amorphous In-Zn oxide (In:Zn = 2:1), 20 O atoms (those within 4 Å of the defect) at an O vacancy with one H 4.4 Å away (charge -1; as H on metal; the missing O was bonded to 2 In and 2 Zn; the metals nearest to the vacant site are In at 1.8 Å, In at 2.0 Å, Zn at 2.2 Å, Zn at 3.2 Å and In at 3.5 Å); DFT-r2SCAN (remark: not checked against measurements; a learned potential made the glass; the structure isn't a minimum in HSE06; it may ionize in a larger cell; metals trap two of the electrons, and in HSE06 such forms are almost never as stable as charge +1; without the cell's charged background, about 0.2 eV higher per unit of positive charge); mean initial-state O 1s binding-energy shift (relative to the same atoms without the defect) -0.05 eV